intermetallic Fe₆PdNi₅ (Cmmm), neutral O in an interstitial position, 36-atom cell; r2SCAN+rVV10 (remark: doubtful); net magnetic moment of the simulation cell (spin only) 63.75 μB
rock-salt lead polonide, neutral Po-on-Pb antisite defect, 32-atom cell; DFT (PBEsol) (remark: doubtful); net magnetic moment of the simulation cell (spin only) 0.466 μB; largest atomic spin magnetic moment 0.126 μB
zircon scandium vanadate, W substituting for Sc, 1 in 6; DFT (PBEsol) (remark: doubtful: the cell isn't fully relaxed); net magnetic moment of the simulation cell (spin only) 0.852 μB; largest atomic spin magnetic moment 0.261 μB
CaMgTi2O6 (R3), Ag substituting for Mg, 1 in 4; r2SCAN meta-GGA; net magnetic moment of the simulation cell (spin only) 1 μB; largest atomic spin magnetic moment 0.428 μB
15R-silicon carbide, Nb substituting for Si (site 2 of 5), 1 in 20; r2SCAN meta-GGA; net magnetic moment of the simulation cell (spin only) 0.985 μB; largest atomic spin magnetic moment 0.431 μB
magnesium zinc oxide (Mg₄Zn₃O₇) (R3̄m), In substituting for Zn (site 1 of 2), 11.1% In; DFT (PBEsol) (remark: doubtful); net magnetic moment of the simulation cell (spin only) 0.184 μB; largest atomic spin magnetic moment 0.015 μB
potassium silver carbide (KAgC₂) (P4/mmm), neutral Ag-site vacancy, 32-atom cell; r2SCAN meta-GGA; net magnetic moment of the simulation cell (spin only) 1 μB; largest atomic spin magnetic moment 0.156 μB
scandium indium gallium nitride (ScIn₄GaN₆) (Cm), neutral In-site vacancy (site 3 of 4), 36-atom cell; r2SCAN+D3(BJ); net magnetic moment of the simulation cell (spin only) 3 μB; largest atomic spin magnetic moment 0.706 μB